| Formula | System | Functional | Remark | Quadrupole coupling C_Q of ¹⁷O [MHz] |
|---|---|---|---|---|
| reduced-density amorphous InGaZnO4 (ρ = 4.75 g cm⁻³) | O atom (bonded to 3 In and 1 Ga; 3.38 Å from the defect) at an O vacancy holding one H (charge +1; as H on metal; the missing O was bonded to 2 In and 1 Zn; nearest metals In at 1.7 Å, In at 2.4 Å, Ga at 3.1 Å, Zn at 3.3 Å and In at 3.6 Å) | HSE06 on r2SCAN geometries | such values missed their lab check; a learned potential made the glass | 2.64 |